First-principles data

With r2SCAN, we obtain for Ti3GaN (space group Cmcm) a London penetration depth without defects in r2SCAN, with any correction for spin-orbit coupling of 62 nm, a coherence length without defects in r2SCAN, with any correction for spin-orbit coupling of 1321 nm, a product of λ and the phonons' mean square energy of 409 meV² and a logarithmic mean energy of the phonons that couple in r2SCAN, with any correction for spin-orbit coupling of 27.4 meV.
Calculations on Sc3Ni2In3 (space group P-62m) with r2SCAN yield a London penetration depth without defects in r2SCAN, with any correction for spin-orbit coupling of 59 nm, a coherence length without defects in r2SCAN, with any correction for spin-orbit coupling of 1363 nm, a product of λ and the phonons' mean square energy in r2SCAN, with any correction for spin-orbit coupling of 130 meV² and a logarithmic mean energy of the phonons that couple in r2SCAN, with any correction for spin-orbit coupling of 14.6 meV.